Simulation summary

We ran r2SCAN on B20 RhGe (P2_13) and found that its lowest antisite pair formation energy is 2.74 eV.
We ran r2SCAN on Gd1 Rh2 Zn1 (P4/mmm) and found that its average vacancy-set energy is 1.38 eV.
We ran r2SCAN on Gd4Si3S12 (P21/c) and found that its crystallographic density D_x is 4.08 g/cc, its formation energy with respect to competing phases is -23 meV atom⁻¹ and its E_coh is 5.07 eV per atom. In the lab, it shows a density of 4.185 g/cm³ (monoclinic, single crystal, calculated from X-ray cell).
We ran optB86b-vdW on Br2 Ca1 O2 Pb2 (Pnma) and found that its total magnetic moment per atom is 0.00 Bohr magnetons per atom.
We ran DD-r2SCANH on olivine-type Mg2SiS4 and found that its excess of the smallest direct bandgap over the fundamental bandgap at the DD-r2SCANH level is 0.00 eV.
We ran HSE06 on Ba2 O24 Ti11 (P1) and found that its calculated E_gap with SO coupling is 4.36 eV.
We ran r2SCAN+rVV10 on Cu2HgSiTe2Se2 (C2) and found that its flatness of the equilibrium crystal shape is 1.25 and its Wulff-shape surface energy Σγ_hkl A_hkl/ΣA_hkl is 0.492 J m⁻².
When Lu on Ge's site in Ge3N4 (P31c) is calculated with the study of a defect (r2SCAN, along one configuration coordinate), the FWHM of the defect emission band at 300 K is 0.51 eV and the defect Huang-Rhys factor S is 9.9.
When Br3 Eu1 (Cmcm) is calculated with r2SCAN+rVV10, the elastic shear modulus is 12 GPa and the elastic modulus (E) is 31 GPa.
We ran r2SCAN on O7 Rh2 Sr3 (Pbcn) and found that its E_f is -2.07 eV per atom.
We ran r2SCAN+U on Cs7 F15 Fe4 (P2_1/c) and found that its calculated smallest direct gap is 2.99 eV.
We ran r2SCAN on F6 K3 Y1 (P2_1/c) and found that its bulk modulus K is 35 GPa.
When Ba4Pd4Si4H (R3) (no spin) is calculated with r2SCAN, the crystallographic density D_x is 5.95 g/cc, the E_coh is 4.25 eV per atom and the DOS at the Fermi level is 0.415 per eV per atom.
We ran r2SCAN on Cl1 Y8 (P-3m1) (no spin) and found that its E_f is -0.33 eV per atom.
When Co1 Cu2 O5 Si1 (C2/m) is calculated with r2SCAN+U, the bulk modulus K is 126 GPa.
When the Sn1 Zn2 Zr1(1 1 0) surface (P4/mmm) is calculated with r2SCAN, the surface energy σ is 1.11 J m⁻².